DFT results

WC predicts that NaAs$_3$ (R-3m) (remark: without LO-TO splitting) has a maximum zone-center phonon frequency (no LO-TO splitting) of 338 cm^-1.